Within r2SCAN, from the optical spectrum, BaAcH4 (P4/mmm) (wavelength: 633, thickness: 10) is found to have a plasma energy of the free electrons of 3.35 eV. CsBa5Ta4Nb2O18 (Pmmm) was studied in r2SCAN, from the optical spectrum, where its plasma energy of the free electrons equals 3.95 eV. Within r2SCAN, from the optical spectrum, Mo2O3N (P21) is found to have a plasma energy of the free electrons of 3.03 eV. Mg2CoH6 (Fm-3m) was studied in r2SCAN, from the optical spectrum, where its plasma energy of the free electrons equals 3.32 eV. Within r2SCAN, from the optical spectrum, rock-salt SiC (Fm-3m) (wavelength: 633, thickness: 10) is found to have a plasma energy of the free electrons of 2.77 eV. PdAlO2 (R-3m) was studied in r2SCAN, from the optical spectrum, where its plasma energy of the free electrons equals 4.05 eV. BSb3N (P321) (wavelength: 633, thickness: 10) was studied in PBEsol, from the optical spectrum, where its plasma energy of the free electrons equals 1.96 eV. Within r2SCAN+rVV10, from the optical spectrum, PbYMn2Te8 (Pmma) (wavelength: 633, thickness: 10) is found to have a plasma energy of the free electrons of 3.27 eV. AlZr6N8 (Fm-3m) was studied in r2SCAN, from the optical spectrum, where its plasma energy of the free electrons equals 5.46 eV. MnPtGe (F-43m) was studied in r2SCAN, from the optical spectrum, where its plasma energy of the free electrons equals 5.99 eV. K2Cd17 (R-3m) (wavelength: 633, thickness: 10) was studied in PBEsol, from the optical spectrum, where its plasma energy of the free electrons equals 4.51 eV. Within r2SCAN, from the optical spectrum, RbNaMgSb (P4/nmm) is found to have a plasma energy of the free electrons of 2.47 eV. Within r2SCAN, from the optical spectrum, Y4BiTiTe4 (I4/m) (wavelength: 633, thickness: 10) is found to have a plasma energy of the free electrons of 1.86 eV. Within PBEsol, from the optical spectrum, Ta2Zn3Al14Ge (R-3m) (wavelength: 633, thickness: 10) is found to have a plasma energy of the free electrons of 4.40 eV. Within r2SCAN, from the optical spectrum, ZnAl2 (Cmcm) is found to have a plasma energy of the free electrons of 9.01 eV. Within r2SCAN+rVV10, from the optical spectrum, PtTe6 (R-3) is found to have a plasma energy of the free electrons of 5.64 eV.